DFT results

| Formula | Symmetry | Case | Functional | Remark | Surface energy [J/m²] |
|---|---|---|---|---|---|
| VWSn | I4/mmm | (110) surface, 6.7 Å film | PET-OMat-S (machine-learned potential) | - | 1.8 |
| orthorhombic CrCo2 intermetallic | Cmcm | (001) face, 3.9 Å film | PET-OMat-S (machine-learned potential) | - | 2.6 |
| orthorhombic BaRu2O6 (barium ruthenium oxide) | Pbam | (100) face, 12.0 Å film | DFT (r2SCAN) | - | 0.9 |
| rhombohedral HgGe2S2(11-20) slab | R-3m | 7.1 Å film | PET-OMAD-S (machine-learned potential) | - | 0.3 |
| tetragonal MgZr3N4 (magnesium zirconium nitride) | I4/mmm | (100) face, 9.0 Å film | DFT (r2SCAN) | - | 1.4 |
| tetragonal LaAuZn2In intermetallic | I-4m2 | (100) face, 8.7 Å film | r²SCAN+D4+SOC | doubtful: it includes the strain energy of another functional's geometry | 1.1 |
| tetragonal Nb2Ni intermetallic | I4/mcm | (100) face, 12.3 Å film | OFR2 | doubtful: it includes the strain energy of another functional's geometry | 2.6 |
| hexagonal zirconium(II) oxide(10-11) slab | P-62m | 7.8 Å film | hybrid DFT (HSE06) | doubtful: it includes the strain energy of another functional's geometry | 1.7 |
| orthorhombic Co5Pt6Cu intermetallic | Cmmm | (010) face, 17.1 Å film | EAM (force field) | - | 2.6 |
| tetragonal FeAlGe (iron aluminum germanide) | P4/nmm | (001) face, 16.4 Å film | r²SCAN+rVV10 | - | 1.7 |
| Pt2PdGe4 | R-3m | (11-20) surface, 4.0 Å film | AM05 | doubtful: it includes the strain energy of another functional's geometry | 1.0 |
| orthorhombic Y3RhPd2InSn2(110) slab | Amm2 | 5.3 Å film | r²SCAN+SOC | doubtful: it includes the strain energy of another functional's geometry | 1.4 |
| tetragonal Rh5Zn4Si (rhodium zinc silicide) | P4/mmm | (110) face, 4.2 Å film | rev-vdW-DF2 | doubtful: it includes the strain energy of another functional's geometry | 1.9 |
| tetragonal SrAu2Al2 intermetallic | P4/nmm | (100) face, 6.7 Å film | PET-MAD-S 1.6 (machine-learned potential) | - | 1.0 |
| hexagonal CrRh3 intermetallic | P-6m2 | (11-20) face, 8.0 Å film | HSE03 | doubtful: it includes the strain energy of another functional's geometry | 2.6 |
| YCuS2 | Pnma | (100) surface, 6.6 Å film | PET-OMAD-S (machine-learned potential) | - | 0.5 |
| rhombohedral BaRhPt2Ga4 intermetallic | R-3m | (10-10) face, 6.1 Å film | DFT (r2SCAN) | - | 1.2 |
| monoclinic Au8InSn2 intermetallic | C2/m | (001) face, 6.4 Å film | hybrid DFT (HSE06) | doubtful: it includes the strain energy of another functional's geometry | 0.6 |
| AgCu9 | P4/mmm | (101) surface, 10.2 Å film | DFT (r2SCAN) | - | 1.6 |
| monoclinic MgAgF4 (magnesium silver fluoride) | P21/c | (001) face, 5.4 Å film | HSE12 | doubtful: it includes the strain energy of another functional's geometry | 0.4 |
| rhombohedral Ba2PdSe (barium palladium selenide) | R-3m | (11-20) face, 6.8 Å film | DFT (r2SCAN) | - | 0.7 |
| Gd2S3-type scandium(III) oxide(100) slab | - | 5.6 Å film | MACE-MPA-0 (machine-learned potential) | - | 0.7 |
| Ag4Al3 | R-3m | (11-20) surface, 4.3 Å film | DFT (r2SCAN) | - | 1.1 |
| CoNi4Cu | P4/mmm | (101) surface, 7.2 Å film | SevenNet-l3i5 (machine-learned potential) | - | 2.3 |